| crystal | method | remark | E_m(Zr_Cu–V_Cu) along [1-10] [eV] | E_m(Zr_Cu–V_Cu) along [11-1] [eV] | zirconium interstitial or interstitialcy migration barrier in the [1-10] direction [eV] | zirconium interstitial or interstitialcy migration barrier in the [11-1] direction [eV] |
|---|---|---|---|---|---|---|
| diffusion of zirconium along the Σ3 (112)[1-10] symmetrical tilt grain boundary in face-centered cubic copper | DFT-PBEsol | the same calculation in r2SCAN missed its lab check | 0.83 | 1.45 | 0.88 | 1.42 |